First-principles data

Calculations on calcite LuBO3 (R-3c) with r²SCAN+rVV10 yield a shear elastic modulus of 71 GPa and an E of 185 GPa.
Calculations on Cs2KAs (P63/mmc) with a fit to the RPA's screening (on r²SCAN's bands) yield an inverse screening radius of 1.04 Å⁻¹.
With r²SCAN, we obtain for rhombohedral MnTcBr6 (R3) a mean atomic volume of 30 Å³/atom.
With r²SCAN+U, we obtain for rhombohedral NiCo2ReO6 (R3) a net magnetization of 0.3 μ_B/atom.